| Crystal | Space group | Case | Method | Remark | Mean electron effective mass [electron masses] |
|---|---|---|---|---|---|
| Li4H4SeSO10 | P1 | - | DFT (PBEsol) | - | 1.06 |
| LiCrPBr | P3m1 | - | DFT (PBE) | - | 1.09 |
| AlSnN2Br | I-4m2 | - | r2SCAN meta-GGA | - | 0.13 |
| Zn4Si3GeN8 | P1 | - | DFT-LDA | - | 0.32 |
| GeH | P-3m1 | sheet, 2 layers | rev-vdW-DF2 | - | 0.04 |
| SnGe3Si8 | P1 | - | DFT (PBEsol) | doubtful | 0.26 |
| AlInGa4As6 | C222 | - | DFT (PBE) | doubtful: the gap is so narrow that the bands may be inverted | 0.02 |
| HfTiZr2O8 | P1 | - | DFT (PBE) | doubtful | 4.08 |
| Cs4IrCuC4 | P-3m1 | - | DFT (PBEsol) | doubtful | 0.33 |
| Zr3GeSi2N8 | Pm | - | mBJ | doubtful | 1.01 |
| Cs2ZnS2O6 | R-3m | - | DFT (PBE) | doubtful: it relaxed to a cell whose proportions differ from the given one's by over 8% | 0.53 |
| GeBiSbTe4 | R3m | - | vdW-DF-C09 | - | 0.10 |